Calculated properties

Compound & Case & Method & Remark & Result \\
\hline
2H-WS2 (P63/mmc) doped on the S site to I/(I + S) = 6.25% (2.3×10²¹ cm⁻³) & bulk layered crystal, periodic array of neutral dopants, at the undoped r2SCAN+rVV10 lattice & r2SCAN on r2SCAN+rVV10 geometries & not checked against measurements & spin–orbit coupling (SOC) contribution to the Fermi level position above the conduction band bottom for rigid-band filling of the pure host to the same electron density -0.013 eV \\
the aqueous cleavage of the Si-Si bond of SiF3-SiH3 (a cluster model of silicon) by OH⁻ with N(CH3)4⁺ & 3 further explicit waters, etchant at 1 mol/L, its parts already together, associative path & PBE0-D3(BJ)/SMD//B3LYP-D4 & this method missed its lab check; no saddle was found, so a constrained structure stands in for it & first transition-state free energy with respect to infinitely separated reactants (silicon–oxygen bond formation and hydrogen transfer, 25 °C) 35.0 kJ mol⁻¹ \\
hydroxylated α-cristobalite SiO2(101) (single silanols, 4.9 OH/nm²) & O atom (in CHMnO2; bonded to C and Mn) of the adsorbed product of the step O-Mn(EtCp)* + HCOOH → O-Mn(O2CH)* + EtCpH (earlier: Mn(EtCp)2 binds at O-H and loses EtCp as EtCpH), coverage 0.61 per nm² & HSE06 ΔSCF on r2SCAN+rVV10 geometries & its lab check passed, but had no case like this; the product may have lower forms & E_B(O 1s) (adsorbate-free surface E_vac = 0, calibrated to one experimental line) 538.01 eV; O 1s CLS relative to the substrate component 0.06 eV \\
amorphous indium-zinc oxide (1:2 In:Zn) & Zn atom (neighbours O at 1.90, 1.91 and 1.93 Å; nearest metal Zn at 2.97 Å; 2.21 Å from the defect) at an O vacancy (charge +2; the missing O was bonded to 3 In and 1 Zn; nearest metals In at 2.2 Å, Zn at 2.2 Å, In at 2.5 Å, In at 2.5 Å and Zn at 3.2 Å) & LAK ΔSCF on r2SCAN geometries & not checked against measurements; a learned potential made the glass; includes a lasting rearrangement of the glass; without the cell's charged background, about 0.2 eV higher per unit of positive charge & Zn 2p BE shift vs. mean Zn BE of the defect-free film 0.70 eV \\
TaI5* → TaI4* + I* on the Al-terminated Al3Ta(110) surface with 3.6 CH3CH(CH2)CH3/nm² preadsorbed & 1.4 nm² cell & rev-vdW-DF2 & this method missed its lab check on clean surfaces' barriers; the layer rearranges into a higher form than its reference, and a lower one may exist; any barrier to entering the layer is left out & apparent activation barrier, referenced to the gas-phase reactant -0.51 eV \\
clean rutile TiO2 (110) surface & ordered monolayer of the alcohol C4H10O (R-OH → RO* + H*, R = butyl, H* on a surface anion), 2.61 molecules per nm², 1 per cell & rev-vdW-DF2 & sensitive to the slab's thickness & tail gauche bond count 0 per cell; average number of bonds between adsorbate and surface, N_b 1 per molecule; bond distance between the adsorbate O and the surface Ti 1.82 Å \\
H2* → 2 H* on the (111) facet of NiSi2, Si-terminated and precovered with 13.0 Ni per nm² & 1.15 nm² cell & harmonic transition-state theory on optB88-vdW//rev-vdW-DF2 & the same calculation in rev-vdW-DF2 missed its lab check on clean surfaces' barriers & log10(k_1/s⁻¹), forward step, T = 200 °C 8.0; log10(k_1/s⁻¹), forward step, T = 300 °C 8.8; log10(k_1/s⁻¹), forward step, T = 400 °C 9.4; log10 of the reverse rate constant in s⁻¹ at 300 °C, per site at unit coverages 12.5; log10 of the probability of reaction per surface impingement from the gas at 300 °C -1.9 \\
Pca2_1 ZrO2 (111) slab in vacuum (6 cation layers) & polar axis c, with 1 × (OH⁻ added on the positive face and H⁺ added on the negative face), doped with 2 Gd for Zr and 1 O vacancy per 46 Å² cell, dopants in the middle layers & LDA on r2SCAN+rVV10 geometries & not checked against measurements; the doped film is only metastable; sensitive to the arrangement of H; its sign can depend on which middle layer the dopants took & ΔE_vac(doped) − ΔE_vac(undoped) with ΔE_vac taken as positive minus negative polar face 0.53 eV \\
F⁻-induced cleavage of the Ge–O bond in a Ge(OH)3-OSiH3 cluster representing the oxide of SiGe in water & 2 further explicit waters, etchant at 1 mol/L, associative path & DLPNO-CCSD(T)/CBS//B3LYP-D4 plus ωB97M-V/SMD solvation & this method missed its lab check & Gibbs free energy of association of the separated reactants into the reactant complex at 25 °C 3.2 kJ mol⁻¹; Gibbs free energy of the first transition state (Ge-F bond formation) relative to the separated reactants at 25 °C 14.7 kJ mol⁻¹; free energy ΔG of the reaction intermediate referenced to infinitely separated reactants (adduct, 25 °C) -2.9 kJ mol⁻¹; ΔG‡(TS2) with respect to the separated reactants for Ge–O bond scission at 25 °C 47.7 kJ mol⁻¹; G_rel of the product complex (25 °C, reference: infinitely separated reactants) 11.5 kJ mol⁻¹ \\
C dangling bond (backed by three Si, a C adatom over a second-layer C) near the interface of SiO2 on the polar faces of 4H-SiC (model 2) & 0.5 Å into the amorphous SiO2 from interface 1, the Si face, (0001), of 4H-SiC against SiO2, total charge 0, reaction: C• + H2 → C-H + H & r2SCAN & one path at one site in one model; the released atom ends up bonded, not free; the same calculation in HSE06 missed its lab check & forward energy barrier 0.24 eV; backward barrier 2.90 eV; ΔE = E_final − E_initial -2.66 eV \\
zinc-blende ZnS(110) with 1 H2S per top Zn (⅓ dissociated into SH and H) & Si atom (in SiH3; bonded to 3 H, and to S of the surface) of the adsorbed product of the step S-H* + SiH3(NiPr2) → S-SiH3* + HNiPr2, coverage 0.82 per nm² & HSE06 ΔSCF on r2SCAN+rVV10 geometries & not checked against measurements; the surface is metastable, as it has a lower form; the product may have lower forms & Si 2p3/2 CLS (reference: Si bonded to 3 H and N in SiH3(NiPr2) gas) -0.96 eV \\
O adatom on Re(0001) & - & transition-state theory on r2SCAN+rVV10 & this method missed its lab check on barriers & surface-diffusion hop rate per path, lowest-barrier direction, 25 °C 0.0069 s⁻¹; surface-diffusion hop rate per path, lowest-barrier direction, 100 °C 7.8 s⁻¹; surface-diffusion hop rate per path, lowest-barrier direction, 250 °C 23000 s⁻¹; surface-diffusion hop rate per path, lowest-barrier direction, 400 °C 2e+06 s⁻¹ \\